ZrTi3Pt4Si4 (Pm) / HSE06 / density of states N(E) averaged over approximately E_F ± 0.4 eV 0.203 states/eV per atom
titanium indium tin carbide Ti4InSnC2 (#187), (11-20) face, 4.7 Å thick film / HSE12s / density of states N(E) averaged over approximately E_F ± 0.2 eV 0.521 states/eV per atom